{"compound": "LaYAl2O6", "space_group": "No. 155", "method": "r2SCAN", "remark": "doubtful: it includes the strain energy of another functional's geometry", "ΔE_f [eV/atom]": -3.7}